First-principles data

- clean Si(001)-2×1, band of the Ge-Si stretch of SiH2 bonded to Ge and Si (mixed with the rock of SiH2 bonded to Ge and Si; rock of SiH3 bonded to Si; 2 modes per cell) at the reacting site after the step Si2H6(g) → Si2H5* + H* (at neighbouring atoms of two dimers in one row (bare Si and bare Ge)), 2.4 nm² cell: r²SCAN+rVV10 (remark: not checked against measurements; this method's intensities are noisy on Si and Ge, and weak ones by twofold or more; the product may have lower forms) IR intensity per cell with the field normal to the surface 0.4 km/mol
- low-cristobalite SiO₂(101) (single-silanol coverage: 4.9 nm⁻²), band of the O-H stretch of OH bonded to Si (2 modes per cell) at the reacting site before the step Mo(CO)6 → Mo(CO)5* + CO, 1.6 nm² cell: r²SCAN+rVV10 (remark: not checked against measurements) IR intensity per cell with the field normal to the surface 9.1 km/mol